Simulation summary

- Sr5Ga2N4 in Cmce: r²SCAN heat of formation -0.7 eV/atom
- Zr(0001) [P6_3/mmc]/Ga2S3(010) [Cc] stack: r²SCAN+rVV10 interfacial dipole energy -1.06 eV
- Ti5FeRh6 in Immm: r²SCAN+SOC Fe orbital magnetic moment (spin quantization axis along b) 0.049 μ_B, local orbital moment on Fe for spin quantisation along the a axis 0.057 μ_B
- Sr5Cu2Ga in I4/mcm: r²SCAN unsigned quadrupole coupling constant (QCC) of Ga 2.03 MHz, highest nuclear quadrupole resonance frequency of gallium 1.01 MHz
- Cr2MnIrN in Pmm2: r²SCAN+SOC E_MCA 1.9 meV per magnetic atom
- Eu2PtSi3 in P6/mmm: r²SCAN main component V_zz of the EFG tensor at Pt 43.4 ×10²¹ V/m², platinum electric field gradient (EFG) asymmetry parameter 0.00, silicon electric field gradient (EFG) asymmetry parameter 0.51
- BaIrV2O8 in P-3: r²SCAN main component V_zz of the EFG tensor at Ir 33.5 ×10²¹ V/m², iridium electric field gradient (EFG) asymmetry parameter 0.00
- wolframite-type ScTaO4, substitutional cobalt impurity at the scandium site, in the growth that favours it most: r²SCAN with HSE06 band edges formation energy with the Fermi level at midgap 0.41 eV
- Fe2Ni3Ir2 in C2/m: r²SCAN+SOC Fe orbital magnetic moment (spin quantization axis along [0.19 0 1]) 0.088 μ_B, Ir orbital magnetic moment (spin quantization axis along [0.19 0 1]) -0.015 μ_B, Fe orbital magnetic moment (spin quantization axis along b) 0.082 μ_B, Ir orbital magnetic moment (spin quantization axis along b) 0.017 μ_B
- Hf4Fe2Sn5 in P2/m: r²SCAN+SOC Fe orbital magnetic moment (spin quantization axis along [0.54 0 1]) 0.059 μ_B, Fe orbital magnetic moment (spin quantization axis along [1 0 −0.32]) 0.039 μ_B
- TiV2Ru3 in P4/mmm: r²SCAN Fermi-level DOS projected onto Ti 3d orbitals (per eV per Ti atom) 0.44, Fermi-level DOS projected onto V 3d orbitals (per eV per V atom) 1.24, Fermi-level DOS projected onto Ru 4d orbitals (per eV per Ru atom) 0.35
- MnF2(100) [P4_2/mnm]/PbS(110) [Fm-3m]: r²SCAN+rVV10 with HSE06 band edges (remark: this method missed its lab check) ΔE_c (MnF2 relative to PbS) 3.05 eV
- Mg3ZrIr4 in Im-3m, 193Ir Mössbauer parameters: r²SCAN iridium quadrupole splitting Δ 1.76 mm/s, main component V_zz of the EFG tensor at Ir 11.4 ×10²¹ V/m², iridium electric field gradient (EFG) asymmetry parameter 0.00
- ZrSiO4 in I41/amd, La on Zr's site next to La on Zr's site: HSE06 transition level (-2/0) above E_v 0.83 eV, transition level (-2/0) below E_c 5.64 eV
- ScAuGaAl in Pmmm: r²SCAN unsigned quadrupole coupling constant (QCC) of Au 77.1 MHz, highest nuclear quadrupole resonance frequency of gold 39.5 MHz
- TlAuBr2Cl2 in C2/c, 197Au Mössbauer parameters: r²SCAN+rVV10 gold quadrupole splitting Δ -0.62 mm/s, main component V_zz of the EFG tensor at Au -5.60 ×10²¹ V/m², gold electric field gradient (EFG) asymmetry parameter 0.50